r2SCAN+rVV10 predicts that BaMnGe3O9 [P-6c2] has a formation energy of -2.15 eV/atom. HSE06 predicts that Ba3Zn3(TeO6)(PO4)2 [P321] has a formation energy of -2.31 eV/atom. PBE predicts that bismuth vanadate [P2_1/m] has a formation energy of -1.96 eV/atom. r2SCAN gives Sr2(HF2)F5 [P-3m1] a formation energy of -2.78 eV/atom. r2SCAN predicts that CsCoF3 [R-3m] has a formation energy of -2.58 eV/atom. r2SCAN gives LaAsO4 [I41/amd] a formation energy of -2.59 eV/atom. Experimentally, LaAsO4 (P21/c) has a formation enthalpy of -1556.9 kJ/mol (298 K). r2SCAN gives SrAuSn2 [Cmcm] a formation energy of -0.60 eV/atom. r2SCAN+rVV10 predicts that sodium antimony disulfide [P2_1/c] has a formation energy of -0.81 eV/atom. PBE gives KBiHf2O6 [R3] a formation energy of -2.63 eV/atom. r2SCAN+rVV10 predicts that Tl2Cu2SnSe4 [Ibam] has a formation energy of -0.36 eV/atom. r2SCAN gives Ba2SrIrO6 [R-3] a formation energy of -2.31 eV/atom. r2SCAN+rVV10 predicts that Pd2SeS3 [P1] has a formation energy of -0.33 eV/atom. r2SCAN predicts that LuSnTaO6 [P2_1/c] has a formation energy of -2.93 eV/atom. r2SCAN gives zirconium germanate [I4_1/amd] a formation energy of -2.78 eV/atom. r2SCAN gives MgCoGa2 [C2/m] a formation energy of -0.02 eV/atom. PBE gives BeC2O [P-6m2] a formation energy of -1.23 eV/atom.